First-principles data

Within HISS, an O vacancy near the interface of nitrided SiO2 on 4H-SiC(11-20) (2.0 Å into the amorphous SiO2 from interface 1, at a site bonded to 2 Si) (remark: one site in one model; a metastable level in HSE06; the same calculation in HSE06 missed its lab check) is found to have an ε(+2/+1) − E_VBM, 4H-SiC of 0.86 eV.
Within HSE06, an interstitial C atom close to the interface between Al2O3 and 4H-SiC(0001) (3.1 Å into the amorphous Al2O3 from interface 1, the Si face, (0001), of 4H-SiC against Al2O3, bonded to 1 Al + 2 O at charge +2, bonded to 4 Al at charge -4) (remark: one site in one model; includes a wider rearrangement of the stack; the defect moves or rebonds away from this site; not converged with the cell's size; its depth differs with its charge; this method missed its lab check) is found to have an ε(-3/-4) − E_VBM, 4H-SiC of 2.18 eV, an E_C − ε(-3/-4) of 4H-SiC of 0.95 eV, a (-3/-4) charge transition level above the VBM of amorphous Al2O3 of 4.08 eV and a conduction band minimum of amorphous Al2O3 minus the (-3/-4) charge transition level of 1.36 eV.